A C atom (bonded to H, 2 C and Co, and to Ru of the surface) of intact adsorbed CoCp2 on (0001) face of ruthenium with 25% of its hcp hollows filled by oxygen in a 2×2 superstructure (coverage 0.99 per nm²) was studied in r2SCAN ΔSCF on r2SCAN+rVV10 geometries (remark: its lab check passed, but had no case like this), where its C 1s core-level binding energy relative to E$_F$ (calibrated against one experimental peak) equals 284.94 eV.
Within ωB97M-V/C-PCM//B3LYP-D4, GeH$_2$(SiH$_3$)-H + H2O (aqueous Ge-H cleavage, SiGe cluster model) (3 further explicit waters, in pure water, direct path with no adduct) (remark: this method missed its lab check; the change with temperature is unreliable; ωB97M-V's barriers for Ge and SiGe are far above those from measured etch rates) is found to have a base-10 logarithm of the per-bond Eyring rate (s⁻¹) in neat water at 80 °C of -18.1 and a base-10 logarithm of the per-bond Eyring rate (s⁻¹) in neat water at 160 °C of -13.9.
H interstitial in 3:1:2 (In:Ga:Zn) amorphous In-Ga-Zn oxide was studied in HSE06 (relaxed in HSE06) (remark: a learned potential made the glass; not checked against measurements; only 8 of 28 sites gave a value; in r2SCAN it would probably ionise first at some sites; a larger cell would probably lower r2SCAN's barrier at most sites), where its σ over sites of the lowest single-hop barrier for metal-bonded H to hydroxyl, charge -1 equals 0.46 eV.
Within r2SCAN+rVV10, the etch step ClF3(g) → ClF2 (on 3 Pd) + F (on 3 Pd) (ClF3 breaking its Cl-F bond) on (111)-oriented palladium with a clean surface (1.05 nm² cell) (remark: not checked against measurements; no saddle was found; r2SCAN+rVV10's magnetism here may be an artefact) is found to have an activation barrier from the start of the path of 0.00 eV.
isolated Co(ads) at step B (triangular microfacet) of Rh(111) was studied in transition-state theory on r2SCAN+rVV10 with PBEsol's prefactor (remark: this method missed its lab check on barriers; the slab's magnetism may be an artefact; only a scale, as the barrier is under 3 kT), where its terrace hopping rate per path at 400 °C equals 1.6e+11 s⁻¹.
B on C's site next to F on C's site in 4H-SiC in P63mc (4H polytype, charge +2, Cs symmetry, local vibrational mode: the 2nd highest of 2, in a phonon gap) was studied in PBEsol at r2SCAN's lattice (remark: its lab check passed, but had no case like this), where its harmonic wavenumber ν̃ equals 707 cm⁻¹.
the gas-phase reaction GaCl2(OSiMe3) → GaCl2 + OSiMe3 was studied in a collision-limit estimate on r2SCAN-D4//PBE0-D3(BJ) (remark: not checked against measurements), where its upper limit of log10 k∞ (k∞ in s⁻¹) at 200 °C equals -25.3, its upper limit of log10 k∞ (k∞ in s⁻¹) at 300 °C equals -17.5 and its upper limit of log10 k∞ (k∞ in s⁻¹) at 400 °C equals -11.9.
Within RPBE + defect scattering theory, Al on Ca's site in Al4Ca in I4/mmm (remark: not checked against measurements) is found to have an orientationally averaged specific residual resistivity (dilute limit) of 8.81 μΩ cm per at.%.